DFT results

gas-phase dissociative ionization e⁻ + ZrMeF3 → ZrMeF2⁺ + F + 2 e⁻ by r2SCAN-D4//ωB97X-D3(BJ) (remark: not checked against measurements) → 0 K thermochemical threshold energy 14.04 eV
transition state for the protolysis reaction TaCl5 + (CH3)2NNH2 → Ta(CH3N(CH3)NH)Cl4 + HCl in the gas phase, singlet path by ωB97X-D3(BJ) → d(Ta–Cl) of the breaking bond 2.74 Å, Ta-Cl Mayer bond order (breaking bond) 0.46, d(H–N) of the breaking bond 1.39 Å, H-N Mayer bond order (breaking bond) 0.26, interatomic distance R(Ta-N) of the incipient bond 2.11 Å, MBO(Ta···N) for the bond being formed 1.22